We ran DFT-LDA on the CaCdPb(10-10) surface (P-62m) (6.7 Å slab) and found that its computed electronic band gap is 0.0 eV.